formula; space group; case; method; remark; γ_surf [J m-2]
Zr5CN4; #71; (010)-oriented surface, 9.1 Å film; DFT (PBEsol); -; 1.64
BeTlBr3; #12; (001)-oriented surface, 5.4 Å film; DFT-LDA; doubtful: it includes the strain energy of another functional's geometry; 0.09
V8Ru; I4/mmm; (110) surface, 12.6 Å film; DFT (PBEsol); -; 3.00
TaMoN2; P-3m1; (11-20) surface, 8.6 Å film; PET-OMat-S (machine-learned potential); -; 2.15
V4Cr; #166; (10-11)-oriented surface, 10.3 Å film; HSEsol; doubtful: it includes the strain energy of another functional's geometry; 3.20
Sn2NiF6; #147; (10-10)-oriented surface, 15.2 Å film; DFT (PBEsol); -; 0.18
Rb2NaP; #194; (10-10)-oriented surface, 18.2 Å film; r2SCAN+SOC; doubtful: it includes the strain energy of another functional's geometry; 0.47
Sc5ZrN6; #12; (010)-oriented surface, 9.5 Å film; DFT (r2SCAN); -; 2.88